DFT results

crystal  space group  functional  result
Al<sub>6</sub>As<sub>2</sub>PSb<sub>3</sub>  P3m1, no. 156  GGA-PBEsol  lowest optical-branch frequency at the BZ center (negative for an imaginary mode) 35.37 1/cm
CdMg<sub>2</sub>O<sub>6</sub>Zn<sub>3</sub>  P3m1, no. 156  PBE+D3  hole eff. mass (directional harmonic avg.) 1.168 m_e